First-principles data

In2Ga3As3S3 (Pmm2) by r2SCAN+rVV10 => volume 24.5 Å^3/atom
C$_{12}$H$_8$Br$_2$HgN$_4$ (P-1) by r2SCAN+rVV10 => volume 13.1 Å^3/atom
GaCm$_3$Br$_3$ (Pm-3m) by r2SCAN+rVV10 => volume 29.1 Å^3/atom
SrScF5 (Immm) by r²SCAN => volume 17.4 Å^3/atom